Calculated properties

LiSnBr3 in R3c / r2SCAN+rVV10 / share of Sn s in the valence edge: 22 %
monoclinic Sn2SiS4 in P2_1/c / r2SCAN+rVV10 / share of Sn s in the valence edge: 22 %